First-principles data

We ran RPBE on Heᵢ diffusion in Co (#194) (ferromagnetic) (remark: not checked against measurements) and found that its migration barrier for diffusion along [001] (without zero-point energy) is 0.06 eV and its migration barrier for diffusion along [001] (with zero-point energy) is 0.01 eV.
We ran r²SCAN on Fᵢ diffusion in VSi₂ (#180) (remark: not checked against measurements; reaching this path from the most stable site may cost more) and found that its migration barrier for diffusion along [001] (without zero-point energy) is 0.55 eV and its migration barrier for diffusion along [001] (with zero-point energy) is 0.52 eV.
We ran r2SCAN+rVV10 on rescaled r2SCAN geometries on Cᵢ diffusion in Ta₄N₅ (#87) (on the way C takes a site of N and pushes that atom out) (remark: not checked against measurements) and found that its migration barrier for diffusion along [001] (without zero-point energy) is 3.12 eV and its migration barrier for diffusion along [001] (with zero-point energy from r2SCAN) is 3.07 eV.
When Sᵢ diffusion in TaSi₂ (#180) (at rest S takes a site of Si and pushes that atom out) is calculated with PBEsol on rescaled r2SCAN geometries (remark: not checked against measurements; reaching this path from the most stable site may cost more), the migration barrier for diffusion along [001] (without zero-point energy) is 0.66 eV and the migration barrier for diffusion along [001] (with zero-point energy from r2SCAN) is 0.64 eV.